Computed values

GW (G0W0 from r2SCAN) gives a sheet of Mo4Se7S (R3m) (1 layer) a theoretical band gap E_g of 2.40 eV.
SevenNet-l3i5 (machine-learned potential) gives TiVN2 (P4/mmm) an atomic volume of 9.3 Å^3/atom.
r2SCAN+SOC predicts that Pb substituting for Bi in Y3Sc3RuBi2 (P31m) (1 in 6) (remark: doubtful: the average over energy may be far from the value at the Fermi level itself, and can even change the other way) has a density of states within about 0.4 eV of the Fermi energy of 0.855 states/eV per atom.
r2SCAN meta-GGA gives the (001) surface of Zr2PtGe2 (C2/m) (17.4 Å film) a density of states within about 0.2 eV of the Fermi energy of 0.598 states/eV per atom.
rev-vdW-DF2 gives the (110) surface of Al2AsBi (I-42d) (8.5 Å film) a theoretical band gap E_g of 0.76 eV.
BEEF-vdW predicts that a (0 1 0) slab of In3Cu (P21/m) (thickness t = 3.9 Å) has a work function φ of 4.26 eV.
TPSS gives Sr2HfPbO6 (P21/c) a theoretical band gap E_g of 2.77 eV.
TM predicts that TiTa2C3 (P-3m1) has a density of states within about 0.4 eV of the Fermi energy of 0.305 states/eV per atom.
HSE06 hybrid DFT gives a (1 1 0) slab of ZnCaBaAs2 (Cmc21) (thickness t = 16.7 Å) a theoretical smallest direct gap of 1.443 eV.
DFT (PBEsol) gives NbTaSrBa3O9 (P3m1) (remark: doubtful: the cell and its end members may not have kept one structure) a Ba3SrNb2O9–Ba3SrTa2O9 mixing energy (P-3m1 endmembers as reference) of -0.169 meV per atom.
DFT (PBEsol) predicts that YNi6Ge6 (P6/mmm) has a density of states within about 0.4 eV of the Fermi energy of 0.532 states/eV per atom, a Hill shear modulus of 70.67 GPa, a Young's modulus (Voigt–Reuss–Hill average) of 184.2 GPa, a stiffness matrix element C11 of 229.8 GPa, a stiffness matrix element C12 of 113.3 GPa and a stiffness matrix element C13 of 93.07 GPa.
evGW0@PBEsol gives GaAl3Se4TeS (Pm) a theoretical band gap E_g of 3.23 eV.
r2SCAN meta-GGA predicts that Ga2CaSiN4 (I-42m) has a hole effective mass (harmonic mean over directions) of 1.028 m_0.
r2SCAN+rVV10 gives SnCu2Cl6 (R-3) (remark: doubtful) a hole effective mass (harmonic mean over directions) of 4.119 m_0.
DFT (PBEsol) gives neutral Va_Al in AlGaIrCa (R3m) (supercell size: 52 atoms, reference: pure elements) a formation energy E_f of 2.36 eV.
r2SCAN+SOC predicts that Al_Zn (4-fold site) in In2Zn3Ba2 (C2/m) (substitution level 1/12) (remark: doubtful: it includes the strain energy of another functional's geometry) has a substitutional energy of -0.07 eV.